Simulation summary

Pb₃SSe₂ in P2₁/m, (100) surface, t_film = 14.8 Å
functional: HSEsol
calculated band-gap energy: 1.16 eV

RuRh₂Ga₃ in P3̄m1, Au substituting for Ru, doped with 25% gold
functional: HSE
electronic DOS in a window of about ±0.4 eV centered on the Fermi energy: 0.246 states/eV per atom

dimolybdenum carbide (Mo₂C) in R3̄m, (112̄0) surface, t_film = 8.9 Å
functional: r2SCAN+SOC
electronic DOS in a window of about ±0.2 eV centered on the Fermi energy: 0.753 states/eV per atom

cubic pyrochlore calcium pyrotantalate, Zn substituting for Ca, 1 of 8 replaced
functional: GGA-PBEsol
ΔE_sub: 3.97 eV

Co5Cu in P-6m2, (11-20) surface, 6.2 Å film
functional: r²SCAN
net spin moment: 1.56 μ_B/atom

Ir₂Co₂PtAl₅ in C2/m, neutral Al monovacancy (next to 6 Al, 3 Co, 3 Ir and 2 Pt), 30-atom host supercell
functional: BLYP
electronic DOS in a window of about ±0.4 eV centered on the Fermi energy: 0.389 states/eV per atom

baddeleyite titania
functional: SCAN
remark: doubtful: it includes the strain energy of another functional's geometry
heat of formation: -3.39 eV per atom
experiment: TiO2 (rutile, P42/mnm): formation enthalpy = -944 kJ/mol (298 K)

GdPdSb in P63mc
functional: MACE-MPA-0 (machine-learned potential)
heat of formation: -1.09 eV per atom

MnFeGe in Pmmn, (010) surface, t_film = 9.4 Å
functional: DFT-LDA
net spin moment: 1.71 μ_B/atom

TiIrCuAl₆ in P4mm, neutral Al monovacancy (next to 6 Al, 2 Cu and 2 Ir), 36-atom host supercell
functional: BLYP
electronic DOS in a window of about ±0.4 eV centered on the Fermi energy: 0.455 states/eV per atom

pentavanadium octasulfide (V₅S₈) in C2/m, Cl substituting for vanadium (site 3 of 3), 1 of 10 replaced
functional: PBEsol+DMFT
largest lasting magnetic moment of any d shell in the paramagnetic regime: 1.888 μB
largest instantaneous d-shell moment m_inst: 2.385 μB

Sn₃Si₄Ge₇ in Imm2, neutral Sn monovacancy (site 3 of 3), 28-atom supercell, elemental reference states
functional: PET-OMAD-S (machine-learned potential)
ΔE_f: 2.44 eV

ordered In₀.₆Ga₀.₄P₀.₈Sb₀.₂ in Cm, (010) surface, t_film = 8.2 Å
functional: GGA-PBEsol
CBM depth below vacuum: 4.03 eV

Sc2C3N6 in R-3c, Ti substituting for Sc, 1 in 8
functional: r²SCAN
remark: doubtful: the run may have ended in a false, metastable or unconverged electronic or spin state
calculated largest E_g near the Fermi energy: 2.644 eV
calculated gap between the highest occupied and lowest unoccupied levels: 0.000 eV

Mn₃Cr₅Co₄Ge₄ in P4̄3m
functional: MS-PBEl
remark: doubtful
calculated band-gap energy: 0.00 eV

In4SiCS2 in I-42m
functional: DFT-LDA
electron effective mass: 0.07 m_e

Sr₂LaRh₄Sb₃ in C222, Ru substituting for Rh (site 1 of 3), 1 of 12 replaced
functional: MS1
remark: doubtful: it includes the strain energy of another functional's geometry
ΔE_sub: 0.71 eV

hexagonal vanadium disilicide, (112̄0) surface, t_film = 7.5 Å
functional: HSE
remark: doubtful: it includes the strain energy of another functional's geometry
surface energy σ: 2.42 J/m2

Mg₂NiBr₆ in C2/m, two-dimensional crystal, 2 layers thick
functional: DFT-LDA
CBM depth below vacuum: 5.97 eV

Mn3Al9Si in P63/mmc, Mo substituting for Mn, 1 in 6
functional: r²SCAN
remark: doubtful: the moment doesn't fit the electron count, so bands are partly filled on this k-mesh
total magnetization of the cell: 9.273 μB
maximum site-projected spin moment: 2.155 μB

Au2Zn2In in I4/mmm, (100) surface, 9.2 Å film
functional: r²SCAN
avg. NN distance r_NN: 2.653 angstrom
film thickness t from the outermost nuclear positions: 7.359 angstrom
smallest interatomic separation: 2.559 angstrom

CoNi₅S₈ in I4̄m2
functional: r2SCAN+rVV10
electronic DOS in a window of about ±0.4 eV centered on the Fermi energy: 0.528 states/eV per atom

TiNbSi4 in C2/m, neutral Si vacancy (next to 1 Nb, 4 Si and 3 Ti), 36-atom cell, from the pure elements
functional: BEEF-vdW
remark: doubtful: it includes the strain energy of another functional's geometry
ΔE_f: 0.53 eV

MgHf₄N₅ in I4/m, (110) surface, t_film = 10.0 Å
functional: r²SCAN
electronic DOS in a window of about ±0.2 eV centered on the Fermi energy: 0.355 states/eV per atom